First-principles data

When a vacancy of P in zinc-blende GaP (space group F-43m) (in its lowest form at each charge) is calculated with r2SCAN meta-GGA (remark: not checked against measurements), the relaxation volume (charge state +1, electron reservoir at the VBM) is -6.5 Å^3, the relaxation volume (charge state +1, electron reservoir at the CBM) is -9.6 Å^3, the biaxial strain coefficient of the defect formation energy ((001) plane, tensile positive), lowest value over all orientations, charge state +1, Fermi energy at the valence-band edge is 41 meV/%, the biaxial strain coefficient of the defect formation energy ((001) plane, tensile positive), highest value over all orientations, charge state +1, Fermi energy at the valence-band edge is 41 meV/%, the strain sensitivity of the defect formation energy under [110] uniaxial tensile stress, signed minimum over orientations (q = +1, Fermi level at VBM) is 20 meV/% and the maximum strain derivative of the defect formation energy over orientations, uniaxial tension along [110], charge state +1, Fermi level at the VBM is 20 meV/%.

We ran scalar-relativistic ωB97M-V on the Mn + As system (two neutral atoms in free space) (lowest electronic state found, classical scattering, repulsive part of the potential, vs. center-of-mass energy) (remark: not checked against measurements) and found that its diffusion cross-section Q⁽¹⁾ at E = 100 eV is 3.73 Å², its diffusion cross-section Q⁽¹⁾ at E = 300 eV is 2.30 Å², its diffusion cross-section Q⁽¹⁾ at E = 1000 eV is 1.19 Å² and its diffusion cross-section Q⁽¹⁾ at E = 3000 eV is 0.597 Å².